First-principles data

Calculations on the reaction Rh(acac)(cod)* → Rh(cod)* + acac* on Rh(111) precovered with 5.1 O per nm² (1.57 nm² cell, acac: acetylacetonate, cod: 1,5-cyclooctadiene) with rev-vdW-DF2 (remark: DFT didn't follow the whole path) yield a rhodium-oxygen distance in the activated complex (bond being broken) of 2.62 Å, a magnitude of the TS imaginary frequency with the slab atoms held fixed of 58 cm-1, a q_ads(TS), net Bader charge of 0.05 e and a zero-point energy correction to the forward activation energy of -0.05 eV.